Q: What does PBEsol on HSE06 bands + spin-orbit coupling give for rock-salt BaTe (+2% biaxial strain in the (110) plane)?
A: The electron mobility at 300 K (mean over directions) is 50.97 cm²/(V s), the electron mobility at 300 K (in the strained plane, on average) is 50.04 cm²/(V s) and the electron mobility at 300 K (normal to the strained plane) is 52.82 cm²/(V s).

Task: estimate the PBEsol on HSE06 bands + spin-orbit coupling result for InGaN2 [P3m1] (+2.4% biaxial strain in the (0001) plane).
Answer: electron mobility at 300 K (mean over directions) 1751 cm²/(V s), electron mobility at 300 K (in the strained plane, on average) 1737 cm²/(V s), electron mobility at 300 K (normal to the strained plane) 1778 cm²/(V s), hole mobility at 300 K (mean over directions) 41.16 cm²/(V s), hole mobility at 300 K (in the strained plane, on average) 46.77 cm²/(V s) and hole mobility at 300 K (normal to the strained plane) 29.96 cm²/(V s)

Task: estimate the PBEsol on HSE06 bands + spin-orbit coupling result for cubic CsAu [Pm$\bar{3}$m, no. 221].
Answer: electron mobility at 300 K (mean over directions) 163.5 cm²/(V s) and hole mobility at 300 K (mean over directions) 380.5 cm²/(V s)

Experimentally, Al0.5Ga0.5N (alloy, P63mc) has an electron mobility of 74 cm²/(V s) (film, 4.4e+18 carriers per cm³, n-type, Si-In co-doped). Experimentally, Al0.5Ga0.5N (alloy, wurtzite, P63mc) has a hole mobility of 2.7 cm²/(V s) (film, 2.2e+17 carriers per cm³, p-type, Mg-doped, on AlN/sapphire template).
Q: What does PBEsol on HSE06 bands + spin-orbit coupling give for trigonal GaAlN$_{2}$ [P3m1, no. 156] (-2.4% biaxial strain in the (0001) plane)?
A: The electron mobility at 300 K (mean over directions) is 936.4 cm²/(V s), the electron mobility at 300 K (in the strained plane, on average) is 918.9 cm²/(V s), the electron mobility at 300 K (normal to the strained plane) is 971.5 cm²/(V s), the hole mobility at 300 K (mean over directions) is 44.73 cm²/(V s), the hole mobility at 300 K (in the strained plane, on average) is 57.72 cm²/(V s) and the hole mobility at 300 K (normal to the strained plane) is 18.74 cm²/(V s).

Task: estimate the PBEsol on HSE06 bands + spin-orbit coupling result for tetragonal AlBP$_{2}$ [P$\bar{4}$m2, no. 115] (-2% uniaxial strain along [100]) (remark: doubtful).
Answer: electron mobility at 300 K (mean over directions) 233.9 cm²/(V s), electron mobility at 300 K (along the stress) 167.9 cm²/(V s), electron mobility at 300 K (across the stress, on average) 267.0 cm²/(V s), hole mobility at 300 K (mean over directions) 447.8 cm²/(V s), hole mobility at 300 K (along the stress) 933.2 cm²/(V s) and hole mobility at 300 K (across the stress, on average) 205.2 cm²/(V s)

Q: What does PBEsol on HSE06 bands + spin-orbit coupling give for trigonal ScInN$_{2}$ [P3m1, no. 156] (-1% biaxial strain in the (0001) plane)?
A: The electron mobility at 300 K (mean over directions) is 653.9 cm²/(V s), the electron mobility at 300 K (in the strained plane, on average) is 789.7 cm²/(V s), the electron mobility at 300 K (normal to the strained plane) is 382.3 cm²/(V s), the hole mobility at 300 K (mean over directions) is 20.12 cm²/(V s) and the hole mobility at 300 K (in the strained plane, on average) is 30.07 cm²/(V s).

When BN (F-43m) is measured, the electron mobility is 200 cm²/(V s) (zincblende, n-type, highest achieved, donor density 6e16 cm-3) and the hole mobility is 500 cm²/(V s) (cubic, 5e+18 carriers per cm³, Hall mobility, p-type).
Task: estimate the PBEsol on HSE06 bands + spin-orbit coupling result for c-BN.
Answer: electron mobility at 300 K (mean over directions) 1053 cm²/(V s) and hole mobility at 300 K (mean over directions) 322.3 cm²/(V s)

Q: What does PBEsol on HSE06 bands + spin-orbit coupling give for ScAlN2 [P-4m2] (+1% biaxial strain in the (001) plane) (remark: doubtful)?
A: The electron mobility at 300 K (mean over directions) is 288.3 cm²/(V s) and the electron mobility at 300 K (in the strained plane, on average) is 306.3 cm²/(V s).

Task: estimate the PBEsol on HSE06 bands + spin-orbit coupling result for tetragonal BaS$_{3}$ [P$\bar{4}$2$_{1}$m, no. 113] (-2% biaxial strain in the (110) plane).
Answer: electron mobility at 300 K (mean over directions) 28.37 cm²/(V s), electron mobility at 300 K (in the strained plane, on average) 19.55 cm²/(V s) and electron mobility at 300 K (normal to the strained plane) 46.01 cm²/(V s)

As measured, unstrained GaSb (cubic, F-43m) has an electron mobility of 5000 cm²/(V s) (300 K) and a hole mobility of 850 cm²/(V s) (300 K).
Q: What does PBEsol on HSE06 bands + spin-orbit coupling give for cubic GaSb (-1.2% biaxial strain in the (001) plane)?
A: The electron mobility at 300 K (mean over directions) is 15390 cm²/(V s), the electron mobility at 300 K (in the strained plane, on average) is 15740 cm²/(V s), the electron mobility at 300 K (normal to the strained plane) is 14700 cm²/(V s), the hole mobility at 300 K (mean over directions) is 2011 cm²/(V s), the hole mobility at 300 K (in the strained plane, on average) is 2349 cm²/(V s) and the hole mobility at 300 K (normal to the strained plane) is 1337 cm²/(V s).

Q: What does PBEsol on HSE06 bands + spin-orbit coupling give for YSeH [P-6m2] (+0.8% uniaxial strain along [11-20])?
A: The electron mobility at 300 K (mean over directions) is 374.1 cm²/(V s), the electron mobility at 300 K (along the stress) is 456.2 cm²/(V s), the electron mobility at 300 K (across the stress, on average) is 333.0 cm²/(V s), the hole mobility at 300 K (mean over directions) is 428.1 cm²/(V s), the hole mobility at 300 K (along the stress) is 557.4 cm²/(V s) and the hole mobility at 300 K (across the stress, on average) is 363.4 cm²/(V s).

Experimentally, InP (F-43m) has an electron mobility of 4600 cm²/(V s) (cubic, -43m, 300 K, undoped) and a hole mobility of 150 cm²/(V s) (low-field).
Task: estimate the PBEsol on HSE06 bands + spin-orbit coupling result for cubic InP [F$\bar{4}$3m, no. 216].
Answer: electron mobility at 300 K (mean over directions) 3717 cm²/(V s), electron mobility at 300 K (in the strained plane, on average) 3717 cm²/(V s), electron mobility at 300 K (normal to the strained plane) 3717 cm²/(V s), hole mobility at 300 K (mean over directions) 169.5 cm²/(V s), hole mobility at 300 K (in the strained plane, on average) 169.5 cm²/(V s) and hole mobility at 300 K (normal to the strained plane) 169.5 cm²/(V s)

Task: estimate the PBEsol on HSE06 bands + spin-orbit coupling result for MgCaO2 [R-3m].
Answer: electron mobility at 300 K (mean over directions) 190.3 cm²/(V s), electron mobility at 300 K (in the basal plane) 191.1 cm²/(V s) and electron mobility at 300 K (along c) 188.8 cm²/(V s)

Q: What does PBEsol on HSE06 bands + spin-orbit coupling give for antifluorite Na$_{2}$S (-1% biaxial strain in the (001) plane)?
A: The electron mobility at 300 K (mean over directions) is 88.40 cm²/(V s), the electron mobility at 300 K (in the strained plane, on average) is 88.06 cm²/(V s) and the electron mobility at 300 K (normal to the strained plane) is 89.08 cm²/(V s).

Task: estimate the PBEsol on HSE06 bands + spin-orbit coupling result for tetragonal Al$_{2}$PSb [P$\bar{4}$m2, no. 115] (-1% uniaxial strain along [100]) (remark: doubtful).
Answer: electron mobility at 300 K (mean over directions) 678.3 cm²/(V s), electron mobility at 300 K (across the stress, on average) 749.1 cm²/(V s), hole mobility at 300 K (mean over directions) 614.4 cm²/(V s), hole mobility at 300 K (along the stress) 1012 cm²/(V s) and hole mobility at 300 K (across the stress, on average) 415.6 cm²/(V s)

Q: What does PBEsol on HSE06 bands + spin-orbit coupling give for tetragonal TiSi$_{3}$C$_{4}$ [P$\bar{4}$m2, no. 115] (-1% biaxial strain in the (001) plane)?
A: The electron mobility at 300 K (mean over directions) is 75.84 cm²/(V s), the electron mobility at 300 K (in the strained plane, on average) is 78.25 cm²/(V s), the hole mobility at 300 K (mean over directions) is 281.8 cm²/(V s), the hole mobility at 300 K (in the strained plane, on average) is 249.1 cm²/(V s) and the hole mobility at 300 K (normal to the strained plane) is 347.0 cm²/(V s).

Q: What does PBEsol on HSE06 bands + spin-orbit coupling give for trigonal Zn$_{2}$SSe [P3m1, no. 156] (-0.5% biaxial strain in the (0001) plane)?
A: The electron mobility at 300 K (mean over directions) is 504.5 cm²/(V s), the electron mobility at 300 K (in the strained plane, on average) is 496.5 cm²/(V s), the electron mobility at 300 K (normal to the strained plane) is 520.5 cm²/(V s), the hole mobility at 300 K (mean over directions) is 82.00 cm²/(V s), the hole mobility at 300 K (in the strained plane, on average) is 108.8 cm²/(V s) and the hole mobility at 300 K (normal to the strained plane) is 28.48 cm²/(V s).

Task: estimate the PBEsol on HSE06 bands + spin-orbit coupling result for InAlN2 [R-3m].
Answer: electron mobility at 300 K (mean over directions) 1100 cm²/(V s), electron mobility at 300 K (in the basal plane) 1039 cm²/(V s), electron mobility at 300 K (along c) 1223 cm²/(V s), hole mobility at 300 K (mean over directions) 75.67 cm²/(V s), hole mobility at 300 K (in the basal plane) 53.40 cm²/(V s) and hole mobility at 300 K (along c) 120.2 cm²/(V s)

Experiment gives ZnS (cubic, F-43m) at ambient pressure a hole mobility of 0.001 m²/(V s) (298 K). Experiment gives ZnS (zincblende, F-43m) at ambient pressure an electron mobility of 0.014 m²/(V s) (293 K).
Task: estimate the PBEsol on HSE06 bands + spin-orbit coupling result for zinc-blende ZnS (at 12 GPa).
Answer: electron mobility at 300 K (mean over directions) 146.1 cm²/(V s) and hole mobility at 300 K (mean over directions) 68.96 cm²/(V s)

Task: estimate the PBEsol on HSE06 bands + spin-orbit coupling result for zinc-blende BAs.
Answer: electron mobility at 300 K (mean over directions) 1347 cm²/(V s), electron mobility at 300 K (in the strained plane, on average) 1347 cm²/(V s), electron mobility at 300 K (normal to the strained plane) 1347 cm²/(V s), hole mobility at 300 K (mean over directions) 2135 cm²/(V s), hole mobility at 300 K (in the strained plane, on average) 2135 cm²/(V s) and hole mobility at 300 K (normal to the strained plane) 2135 cm²/(V s)

Task: estimate the PBEsol on HSE06 bands + spin-orbit coupling result for argutite (GeO$_{2}$) (+3% biaxial strain in the (001) plane).
Answer: electron mobility at 300 K (mean over directions) 285.4 cm²/(V s), electron mobility at 300 K (in the strained plane, on average) 255.4 cm²/(V s) and electron mobility at 300 K (normal to the strained plane) 345.6 cm²/(V s)

Task: estimate the PBEsol on HSE06 bands + spin-orbit coupling result for HfPtSi [F-43m] (+1.2% biaxial strain in the (001) plane).
Answer: electron mobility at 300 K (mean over directions) 55.01 cm²/(V s), electron mobility at 300 K (in the strained plane, on average) 62.02 cm²/(V s), electron mobility at 300 K (normal to the strained plane) 40.99 cm²/(V s), hole mobility at 300 K (mean over directions) 175.6 cm²/(V s), hole mobility at 300 K (in the strained plane, on average) 167.3 cm²/(V s) and hole mobility at 300 K (normal to the strained plane) 192.3 cm²/(V s)

Task: estimate the PBEsol on HSE06 bands + spin-orbit coupling result for trigonal InAl$_{2}$N$_{3}$ [P3m1, no. 156].
Answer: electron mobility at 300 K (mean over directions) 785.0 cm²/(V s), electron mobility at 300 K (in the basal plane) 721.3 cm²/(V s), electron mobility at 300 K (along c) 912.4 cm²/(V s), hole mobility at 300 K (mean over directions) 26.35 cm²/(V s), hole mobility at 300 K (in the basal plane) 39.22 cm²/(V s) and hole mobility at 300 K (along c) 0.607 cm²/(V s)

Experiment gives ZnGeN2 (phase not stated) an electron mobility of 17 cm²/(V s) (highest obtained, unintentionally n-type, defective film on sapphire).
Q: What does PBEsol on HSE06 bands + spin-orbit coupling give for rhombohedral ZnGeN$_{2}$ [R$\bar{3}$m, no. 166] (+0.5% biaxial strain in the (0001) plane)?
A: The electron mobility at 300 K (mean over directions) is 205.8 cm²/(V s), the electron mobility at 300 K (in the strained plane, on average) is 221.4 cm²/(V s), the electron mobility at 300 K (normal to the strained plane) is 174.8 cm²/(V s), the hole mobility at 300 K (mean over directions) is 63.87 cm²/(V s), the hole mobility at 300 K (in the strained plane, on average) is 51.42 cm²/(V s) and the hole mobility at 300 K (normal to the strained plane) is 88.78 cm²/(V s).